Calculated properties

Q: What does rev-vdW-DF2 give for a sheet of InGaSeTe in R3m (2-layer slab) (remark: doubtful: the cell isn't fully relaxed)?
A: The cleavage energy is 0.30 J/m².